Task: estimate the MACE-MPA-0+D3(BJ) (machine-learned potential) result for Sn2PtS3Se3 (P3m1) (remark: without LO-TO splitting).
Answer: highest Γ-point phonon frequency 319 cm^-1

Q: What does PET-OMat-S (machine-learned potential) give for Pb3Zn2Te5 (Cm) (remark: doubtful: it relaxed to a cell whose proportions differ from the given one's by over 8%; without LO-TO splitting)?
A: The highest Γ-point phonon frequency is 176 cm^-1.

Q: What does SevenNet-0 (machine-learned potential) give for RbNa2Au3BiP (R3m) (remark: doubtful: it relaxed to a cell whose proportions differ from the given one's by over 8%; without LO-TO splitting)?
A: The highest Γ-point phonon frequency is 325 cm^-1.

Task: estimate the PBEsol result for Pt3IrGe4 (C2/m) (remark: without LO-TO splitting).
Answer: highest Γ-point phonon frequency 259 cm^-1

Q: What does PBEsol give for Pt6Te5S (R32) (remark: without LO-TO splitting)?
A: The highest Γ-point phonon frequency is 168 cm^-1.

Task: estimate the PET-MAD-S 1.6 (machine-learned potential) result for NbW2Al6 (C222) (remark: without LO-TO splitting).
Answer: highest Γ-point phonon frequency 374 cm^-1

Q: What does r²SCAN give for lithium hexafluorogermanate (P321) (remark: without LO-TO splitting)?
A: The highest Γ-point phonon frequency is 647 cm^-1.

Q: What does WC give for Ca2MgS3 (P-3m1) (remark: without LO-TO splitting)?
A: The highest Γ-point phonon frequency is 351 cm^-1.

Task: estimate the WC result for Tl2PdF3Cl (Amm2) (remark: without LO-TO splitting).
Answer: highest Γ-point phonon frequency 504 cm^-1

Task: estimate the PBEsol result for AgCuIn4 (C2/m) (remark: doubtful: it relaxed to a cell whose proportions differ from the given one's by over 8%; without LO-TO splitting).
Answer: highest Γ-point phonon frequency 160 cm^-1

Q: What does PET-OMat-S (machine-learned potential) give for Y2Cu2Te (P-6m2) (remark: without LO-TO splitting)?
A: The highest Γ-point phonon frequency is 226 cm^-1.

Q: What does PET-OMat-S (machine-learned potential) give for PtPdIn4 (P4/mmm) (remark: without LO-TO splitting)?
A: The highest Γ-point phonon frequency is 155 cm^-1.

Task: estimate the PET-OMat-S (machine-learned potential) result for In2AlN2Sb (P-3m1) (remark: without LO-TO splitting).
Answer: highest Γ-point phonon frequency 533 cm^-1

Task: estimate the rVV10 result for C6Br4S4 (P21/c) (remark: without LO-TO splitting).
Answer: highest Γ-point phonon frequency 1541 cm^-1

Q: What does PET-OMat-S+D3(BJ) (machine-learned potential) give for Y2InAlN4 (C2/m) (remark: without LO-TO splitting)?
A: The highest Γ-point phonon frequency is 588 cm^-1.

Task: estimate the MEAM (force field) result for Cr4Fe (I4/m) (remark: without LO-TO splitting).
Answer: highest Γ-point phonon frequency 284 cm^-1

Q: What does rev-vdW-DF2 give for CoAsO4 (Pnc2) (remark: doubtful: two programs disagree under rev-vdW-DF2; without LO-TO splitting)?
A: The highest Γ-point phonon frequency is 707 cm^-1.

Q: What does PBEsol give for Sr3Cd2P4 (C2/m) (remark: without LO-TO splitting)?
A: The highest Γ-point phonon frequency is 398 cm^-1.

Task: estimate the MACE-MPA-0 (machine-learned potential) result for Pt5Cu3 (Cmmm) (remark: without LO-TO splitting).
Answer: highest Γ-point phonon frequency 191 cm^-1

Q: What does SevenNet-l3i5 (machine-learned potential) give for PdFe4Co4Ni (P4mm) (remark: without LO-TO splitting)?
A: The highest Γ-point phonon frequency is 329 cm^-1.

Task: estimate the MACE-MPA-0 (machine-learned potential) result for LiYbGa (P-6m2) (remark: without LO-TO splitting).
Answer: highest Γ-point phonon frequency 329 cm^-1

Task: estimate the LDA result for B2 Mo0.5W0.5 (remark: without LO-TO splitting).
Answer: highest Γ-point phonon frequency 187 cm^-1

Task: estimate the r²SCAN result for YGa3 (Pm-3m) (biaxially strained by -1% in the (001) plane) (remark: without LO-TO splitting).
Answer: highest Γ-point phonon frequency 218 cm^-1

Q: What does SevenNet-l3i5 (machine-learned potential) give for Co6NiSn2Si2 (P3m1) (remark: without LO-TO splitting)?
A: The highest Γ-point phonon frequency is 434 cm^-1.